{"compound": "Nb5Ru6Cu", "space_group": "Immm", "method": "r2SCAN", "energy above hull (E_hull) [meV per atom]": 35}
{"compound": "monoclinic AuAgPd", "space_group": "C2/m, No. 12", "method": "r2SCAN", "electric field gradient Vzz at Au [×10²¹ V/m²]": 5.32, "Au quadrupolar asymmetry parameter ηQ": 0.24, "Au quadrupolar coupling constant CQ (absolute value) [MHz]": 70.4, "highest nuclear quadrupole resonance frequency of gold [MHz]": 35.5}
{"compound": "cubic antiperovskite K₃OI", "system": "F incorporated on the O sublattice (F_O), defect formation energy minimized over growth conditions", "method": "r2SCAN+rVV10 with HSE06 band edges", "remark": "further charges may be stable", "formation energy at the VBM for charge state +1 [eV]": -1.49, "formation energy at the VBM for charge state 0 [eV]": 0.81}
{"compound": "orthorhombic AlBa₃Sb₃", "space_group": "Cmce, No. 64", "system": "n-type carriers", "method": "r2SCAN+SOC", "remark": "The undoped crystal's own electrons and holes change the coefficient by 10 μV/K or more up to 10¹⁸ per cm³ at 600 K and up to 10¹⁹ at 900 K, and the second set's often at heavier doping and lower temperature too. Those values hang on the gap, and on giving electrons and holes the same relaxation time. r2SCAN usually makes a gap too narrow. HSE06 gives these bands a gap of 0.80 eV", "Seebeck coefficient at 600 K and a carrier concentration of 1e+21 cm⁻³ [μV/K]": -61}
{"compound": "cubic Rh₂Ca₃Ge₃O₁₂", "space_group": "Ia3̄d, No. 230", "system": "at a temperature of 600 K", "method": "r2SCAN", "50% thermal conductivity accumulation frequency [cm⁻¹]": 59, "90% thermal conductivity accumulation frequency [cm⁻¹]": 163}
{"compound": "tetragonal GaInCu₂Se₄", "space_group": "I4̄, No. 82", "method": "GW (G0W0@r2SCAN)", "computed band-gap energy [eV]": 0.92}
{"compound": "orthorhombic IrLaGe₂", "space_group": "Immm, No. 71", "system": "193Ir Mössbauer spectroscopy", "method": "r2SCAN", "nuclear quadrupole splitting of Ir [mm/s]": -2.88, "electric field gradient Vzz at Ir [×10²¹ V/m²]": -16.5, "Ir quadrupolar asymmetry parameter ηQ": 0.93}
{"compound": "tetragonal Zn₂AuSrSi", "space_group": "I4mm, No. 107", "method": "r2SCAN", "Au quadrupolar coupling constant CQ (absolute value) [MHz]": 249, "highest nuclear quadrupole resonance frequency of gold [MHz]": 125}